Task: estimate the r2SCAN with semicore states result for an O atom (bonded to 3 Ga at 1.88 to 1.96 Å) in amorphous GaZnO_x (Ga/Zn = 5/1) (defect-free, melt-quenched sample 5) (remark: such values missed their lab check; a learned potential made the glass).
Answer: C_Q(¹⁷O) 5.86 MHz

Task: estimate the r2SCAN with semicore states result for an O atom (bonded to 2 In and 2 Ga at 1.89 to 2.32 Å) in amorphous In-Ga-Zn oxide (In:Ga:Zn = 1:3:2) (defect-free, quenched sample 6) (remark: such values missed their lab check; a learned potential made the glass).
Answer: C_Q(¹⁷O) -2.99 MHz

Q: What does LAK on r2SCAN geometries give for an O atom (bonded to 3 In and 1 Ga; 3.40 Å from the defect) at an O vacancy (charge 0; the missing O was bonded to 2 In and 1 Ga; nearest metals In at 1.9 Å, In at 2.1 Å, Ga at 2.1 Å, In at 3.4 Å and In at 3.5 Å) in amorphous InGaO_x (In/Ga = 3/1) (remark: such values missed their lab check; a learned potential made the glass; it may ionize in a larger cell)?
A: The C_Q(¹⁷O) is 2.41 MHz.

Q: What does r2SCAN with semicore states give for an O atom (bonded to 3 In at 2.09 to 2.26 Å) in a-In–Ga–Zn–O with cation ratio In:Ga:Zn = 2:3:1 (defect-free, melt-quenched sample 5) (remark: such values missed their lab check; a learned potential made the glass)?
A: The C_Q(¹⁷O) is -2.81 MHz.

Q: What does DFT-r2SCAN give for an O atom (bonded to 1 Ga and 2 Zn; 3.44 Å from the defect) at interstitial H (charge +1; as a hydroxyl; nearest metals Ga at 2.4 Å, Zn at 2.4 Å, Zn at 2.5 Å, Zn at 2.9 Å and Zn at 3.0 Å) in amorphous GaZnO_x (Ga/Zn = 1/2) (remark: such values missed their lab check; a learned potential made the glass; includes a lasting rearrangement of the glass)?
A: The C_Q(¹⁷O) is 5.12 MHz and the asymmetry parameter η of the electric field gradient tensor is 0.82.

Q: What does DFT-r2SCAN give for an O atom (bonded to 1 In and 2 Ga; 2.65 Å from the defect) at interstitial H (charge -1; as H on metal; nearest metals Ga at 1.8 Å, In at 1.9 Å, Ga at 2.8 Å, Ga at 3.0 Å and Zn at 3.2 Å) in a-In–Ga–Zn–O with cation ratio In:Ga:Zn = 1:4:1 (remark: such values missed their lab check; a learned potential made the glass; usually not the lowest form at this charge)?
A: The C_Q(¹⁷O) is 6.02 MHz and the asymmetry parameter η of the electric field gradient tensor is 0.12.

Task: estimate the DFT-r2SCAN result for an O atom (bonded to 4 Zn; 2.97 Å from the defect) at an O vacancy holding two H (charge +2; as one H on metal and a hydroxyl; the missing O was bonded to 2 In and 2 Zn; nearest metals Zn at 1.8 Å, In at 2.4 Å, In at 2.4 Å, Zn at 2.8 Å and Zn at 3.6 Å) in amorphous InZnO_x (In/Zn = 1/5) (remark: such values missed their lab check; a learned potential made the glass).
Answer: C_Q(¹⁷O) 1.85 MHz and asymmetry parameter η of the electric field gradient tensor 0.49

Q: What does HSE06 on r2SCAN geometries give for an O atom (bonded to 4 In; to 3 In without the defect; 2.64 Å from the defect) at an O vacancy (charge +2; the missing O was bonded to 3 In; nearest metals In at 2.3 Å, In at 2.3 Å, In at 2.4 Å, Zn at 3.1 Å and In at 3.6 Å) in amorphous InZnO_x (In/Zn = 2/1) (remark: such values missed their lab check; a learned potential made the glass)?
A: The C_Q(¹⁷O) is 3.21 MHz.